Calculated properties

crystal & system & method & QTAIM charge of the reacting W atom at the transition state [e] & QTAIM charge of the reacting Hf atom at the transition state [e] & QTAIM charge of the reacting Cl atom at the transition state [e] \\
\hline
W(110) (clean surface) & reaction HfCl4 → HfCl3* + Cl* at a full inhibitor layer of 3-hexyne (bound by hexyne → C6H9* + ½ H2; 3.4 per nm²), 1.48 nm² cell & r²SCAN+rVV10 & 0.47 & 2.33 & -0.66 \\